pyrite-type SnO2 (Pa-3) by HSE06 hybrid DFT -> N_v*K* (electrons, HSE06) 1, m_e* (HSE06, lightest direction) 0.20 m₀, HSE06 electron effective mass along the heaviest direction 0.20 m₀, assured N_v*K* for electrons (HSE06) 1, assured m*_DOS,e (HSE06) 0.20 m₀
hexagonal FeBrCl (P6₃mc) by HSE06 hybrid DFT (remark: without spin-orbit coupling) -> N_v*K* (electrons, HSE06) 1.2, m_e* (HSE06, lightest direction) 6.31 m₀, HSE06 electron effective mass along the heaviest direction 32.37 m₀, HSE06 minimum direct CB1–CB2 splitting near the CBM 0.00 eV, assured N_v*K* for electrons (HSE06) 1.2, assured m*_DOS,e (HSE06) 6.60 m₀
tetragonal AgHg₂AlS₄ (I4̄2m) by HSE06 hybrid DFT -> N_v*K* (electrons, HSE06) 0.9, m_e* (HSE06, lightest direction) 0.17 m₀, HSE06 electron effective mass along the heaviest direction 0.18 m₀, HSE06 minimum direct CB1–CB2 splitting near the CBM 2.75 eV, assured N_v*K* for electrons (HSE06) 0.9, assured m*_DOS,e (HSE06) 0.17 m₀
chalcopyrite AgAlS2 (I-42d) by HSE06 hybrid DFT -> N_v*K* (electrons, HSE06) 1, m_e* (HSE06, lightest direction) 0.24 m₀, HSE06 electron effective mass along the heaviest direction 0.25 m₀, HSE06 minimum direct CB1–CB2 splitting near the CBM 0.58 eV, assured N_v*K* for electrons (HSE06) 1, assured m*_DOS,e (HSE06) 0.24 m₀